Computed values

crystal & case & theory & remark & reduction of the lattice thermal conductivity at 300 K [%] & added thermal resistivity at 300 K [m K/kW] \\
\hline
4H-silicon carbide & F_C center, 4H polytype, hexagonal (h) C site, charge -1, F relaxed off the site, no free-carrier scattering, 1e20 defects/cm³, averaged over directions & HSE06 (partly with r²SCAN force constants) + T-matrix and Boltzmann transport & the same calculation in r2SCAN missed its lab check on dopants that give free carriers; the defect's scattering is probably a little low; from a small supercell, whose images affect the defect strongly & 63 & 3.7 \\